{"formula": "pair of neutral He and Li atoms in vacuum", "case": "collision: head-on, energy: CM frame, electronic state: lowest found", "xc": "scalar-relativistic CCSD(T)", "remark": "not checked against measurements", "distance of closest approach at 1000 eV [Å]": 0.0641}
{"formula": "silicon oxycarbide (amorphous, 9 at% C, 0 at% H, model formula Si42C10O64)", "case": "one HF molecule, most favorable site in one cell, center to nearest glass atom 2.51 Å before insertion, shortest contact after insertion 1.59 Å for H–O, no thermal motion", "xc": "r2SCAN+rVV10", "remark": "the glass is a bond-switching model; for the intact gas, which may also react with the glass", "largest harmonic wavenumber of the guest species with the host immobilized [cm-1]": 3280, "ω_harm of the guest (2nd highest mode, fixed host) [cm-1]": 930, "harmonic vibrational frequency of the guest's 3rd highest mode with the glass atoms frozen [cm-1]": 740, "4th highest harmonic vibrational wavenumber of the guest in the rigid glass [cm-1]": 220, "5th highest harmonic vibrational wavenumber of the guest in the rigid glass [cm-1]": 120, "6th highest harmonic vibrational wavenumber of the guest in the rigid glass [cm-1]": 100}